Simulation summary

formula & space group & system & functional & remark & result \\
\hline
trigonal Sb$_2$Te$_3$ & P$\bar{3}$m1 & ultrathin sheet, 1 layer & rVV10 & - & E$_{vac}$ − E$_{VBM}$ 5.2 eV \\
TiNi3 & P63/mmc & - & RPA@PBEsol & doubtful: it includes the strain energy of another functional's geometry & alloy formation energy referenced to the P63/mmc phases of titanium and nickel -445.3 meV atom⁻¹ \\
cubic V$_2$Mo & Fd$\bar{3}$m & neutral Mo vacancy defect (Va$_{\mathrm{Mo}}$), 24-atom cell & PBEsol & - & DOS near E$_F$ (about ±0.4 eV) 1.119 states/eV per atom \\
orthorhombic Sr$_7$CaMg$_2$Zn$_6$ & Fmm2 & - & MACE-MPA-0 (machine-learned potential) & - & compression modulus 25 GPa \\
Mg3TiCo2Rh2 & P-4m2 & - & PBEsol & - & DOS near E$_F$ (about ±0.4 eV) 0.829 states/eV per atom; ΔH$_{mix}$ relative to Mg$_3$TiRh$_4$ (P4/mmm) and Mg$_3$TiCo$_4$ (P4/mmm) 9.498 meV atom⁻¹ \\
Ti$_2$Sn & - & (10$\bar{1}$0) thin film, about 8 Å thick, with Si for the outermost Sn & PBEsol & - & calculated bandgap energy 0.0 eV \\
orthorhombic MgZr$_2$N$_3$ & Pnma & Mg-site Zn (Zn$_{\mathrm{Mg}}$), 1 in 8 & LDA & doubtful: it includes the strain energy of another functional's geometry & energy of substitution 2.2 eV \\
Co8Fe4Si3Ge & Pm-3m & - & PBEsol & - & V/N 11 A^3/atom \\
MoWP2O8F2 & P-1 & - & rMS-RPBEl & - & magnetic moment per atom 0.1 Bohr magnetons per atom \\
full-Heusler TiMn$_2$Al & - & neutral Ti vacancy defect (Vac$_{\mathrm{Ti}}$), 32-atom cell, from the pure elements & PET-OMat-S (machine-learned potential) & - & formation enthalpy 2.7 eV \\
monoclinic Ag$_2$In$_2$GeO$_6$ & C2/m & - & PBEsol & - & E$_{form}$ -1.2 eV per atom \\
tetragonal Hf$_3$TaRh$_2$ & P4/mmm & (1 1 0) face, 4.6 Å film & optB88-vdW & - & DOS near E$_F$ (about ±0.2 eV) 0.868 states/eV per atom \\
orthorhombic MgPb$_2$Sn$_2$Se$_5$ & Imm2 & neutral Se vacancy defect (Vac$_{\mathrm{Se}}$) (next to 4 Pb and 2 Sn), 30-atom cell, from the pure elements & PET-MAD-S 1.6 (machine-learned potential) & - & formation enthalpy 2.5 eV \\
monoclinic AgAuSn$_8$ & P2/c & - & rMS-RPBEl & - & DOS near E$_F$ (about ±0.4 eV) 0.429 states/eV per atom \\
trirutile ZnTa$_2$O$_6$ & - & (1 0 0) face, 4.7 Å film & PBEsol & - & E$_{vac}$ − E$_{CBM}$ 4.1 eV \\
BeLa3LuS7 & P63 & P substituting for S (site 1 of 3), 1 in 14 & HSE06 & - & calculated maximum bandgap in the neighbourhood of the Fermi energy 1.458 eV; calculated energy of the lowest unoccupied state relative to the highest occupied state 0.000 eV; largest on-site spin moment 0.332 μ_B \\
Cs2NaCoF6 & R-3m & - & r2SCAN & - & largest on-site spin moment 3.209 μ_B \\
orthorhombic La$_2$Ni$_9$Si & Cmmm & - & HSE06 & - & DOS near E$_F$ (about ±0.4 eV) 0.505 states/eV per atom \\
tetragonal Mn$_2$Pd$_9$Al & P4/mmm & neutral Pd vacancy defect (Vac$_{\mathrm{Pd}}$) (site 3 of 4), 48-atom cell & PBEsol & - & DOS near E$_F$ (about ±0.4 eV) 0.844 states/eV per atom; degree of spin polarisation around E$_F$ 8.51 %; M$_{tot}$ per cell 33.94 μ_B; largest on-site spin moment 3.892 μ_B \\
monoclinic Ta$_2$W$_4$Mo & Cm & (0 1 0) face, 4.5 Å film & HSE06 & doubtful: it includes the strain energy of another functional's geometry & surface formation energy 3.4 J m⁻² \\
rhombohedral Y$_3$C$_2$ & R$\bar{3}$m & - & SevenNet-l3i5 (machine-learned potential) & - & lowest zone-center optical phonon frequency (negative if imaginary) 82.23 1/cm \\
Zn3Ga2Ge3N8 & P-4 & P substituting for N (next to 1 Ga, 2 Ge and 1 Zn), 1 in 16 & r2SCAN & - & energy of substitution 2.0 eV \\
Cr3FeCo4 & Fmm2 & - & r2SCAN & - & DOS near E$_F$ (about ±0.4 eV) 0.976 states/eV per atom \\
rhombohedral La$_2$ZnCrO$_6$ & R$\bar{3}$ & Zn-site Ga (Ga$_{\mathrm{Zn}}$), 1 in 4 & HSE06 & doubtful & calculated maximum bandgap in the neighbourhood of the Fermi energy 1.546 eV \\
CrPS$_3$Te & - & ultrathin sheet & MGGAC & - & E$_{vac}$ − E$_{CBM}$ 5.2 eV \\
MgRuGa & - & (110) thin film, about 14 Å thick, with Sn for the outermost Ga & HSE06 & - & DOS near E$_F$ (about ±0.2 eV) 0.459 states/eV per atom \\
Pd4Bi3 & I4/mmm & (101) surface, 10.4 Å film & HSE06 & - & calculated bandgap energy 0.0 eV \\
monoclinic Al$_2$B$_5$N$_7$ & C2 & Al-site Sn (Sn$_{\mathrm{Al}}$), 1 in 6 & GFN1-xTB (tight binding) & doubtful & calculated maximum bandgap in the neighbourhood of the Fermi energy 1.860 eV \\
monoclinic MnFe$_3$Ni$_2$ & C2/m & (0 0 1) face, 5.2 Å film & BLYP+SOC & - & electron work function 4.3 eV \\
tetragonal Ni$_5$SiSe$_2$ & I4/mmm & - & r²SCAN+D3(BJ) & - & DOS near E$_F$ (about ±0.4 eV) 0.541 states/eV per atom \\
monoclinic La$_2$FeCoCGe$_2$ & Cm & (0 1 0) face, 10.1 Å film & PBEsol & - & electron work function 3.8 eV \\
orthorhombic Ga$_3$Al$_3$PSb$_5$ & Pmm2 & neutral antisite Al on the Ga sublattice (Al$_{\mathrm{Ga}}$) (site 2 of 3), 24-atom cell, from the pure elements & r2SCAN & - & formation enthalpy -0.3 eV \\